First-principles data

According to optB86b-vdW, a bilayer of GaSe-type Ga2SeTe (Se-Ga-Ga-Te from the bottom) midway between AbbA BaaB and AbbA CbbC stacking (sites lettered from the bottom, anions in capitals) (remark: not checked against measurements) has an out-of-plane potential difference (top minus bottom, in vacuum) of 664.9 mV.